DFT results

According to HSE06 on r²SCAN geometries, InP:Cl (F-43m, N_Cl = 6.1×10²⁰ cm⁻³, 3.12% of P sites) (periodic array of neutral dopants, at the undoped r2SCAN+rVV10 lattice, site symmetry m, no spin-orbit coupling) (remark: not checked against measurements; the host is distorted throughout the cell) has a calculated mean energy of the impurity band in the gap (above the valence band edge) of 0.25 eV, a calculated bottom of the impurity band in the gap (above the valence band edge) of 0.17 eV, a calculated top of the impurity band in the gap (above the valence band edge) of 0.26 eV, a filling of the impurity band in the gap of 100 %, a share on Cl of the impurity band in the gap of 9 % and a share on Cl's neighbors of the impurity band in the gap of 34 %.

According to TASK on r²SCAN geometries, heavily selenium-doped 4H-SiC (P6_3mc) with 1.56% silicon-site substitution (7.6×10²⁰ cm⁻³) (neutral impurity under periodic boundary conditions, cubic-like (k) site surrounded by 4 C, site-symmetry group 3m, cell held at the undoped r2SCAN lattice, without spin-orbit coupling) (remark: not checked against measurements; another form is close in energy, and other methods may prefer it) has a calculated mean energy of the impurity band in the gap (above the valence band edge) of 2.06 eV, a calculated bottom of the impurity band in the gap (above the valence band edge) of 1.72 eV, a calculated top of the impurity band in the gap (above the valence band edge) of 2.22 eV, a filling of the impurity band in the gap of 100 %, a share on Se of the impurity band in the gap of 21 % and a share on Se's neighbors of the impurity band in the gap of 46 %.

According to TASK on r²SCAN geometries, SiGe:O (F-43m, N_O = 7.3×10²⁰ cm⁻³, 3.12% of Si sites) (long-range-ordered alloy, periodic impurities in the neutral charge state, lattice vectors from r2SCAN before doping, defect point group 3m, SOC off) (remark: not checked against measurements; another form is close in energy, and other methods may prefer it) has a calculated mean energy of the impurity band in the gap (above the valence band edge) of 0.88 eV, a calculated bottom of the impurity band in the gap (above the valence band edge) of 0.44 eV, a calculated top of the impurity band in the gap (above the valence band edge) of 1.04 eV, a filling of the impurity band in the gap of 0.0 %, a share on O of the impurity band in the gap of 6 % and a share on O's neighbors of the impurity band in the gap of 45 %.

According to DFT-r2SCAN, Zn2SnO4 (P4122) with 12.5% of the Zn sites occupied by Sb (3.1×10²¹ cm⁻³) (dopants: neutral and periodic, site neighbors: 4 O, lattice: undoped r2SCAN, site symmetry: 2, SOC: off) (remark: not checked against measurements; its carriers are neither clearly free nor bound) has a calculated mean energy of the impurity band in the gap (above the valence band edge) of 1.09 eV, a calculated bottom of the impurity band in the gap (above the valence band edge) of 0.16 eV, a calculated top of the impurity band in the gap (above the valence band edge) of 1.53 eV, a filling of the impurity band in the gap of 100 %, a share on Sb of the impurity band in the gap of 29 % and a share on Sb's neighbors of the impurity band in the gap of 49 %.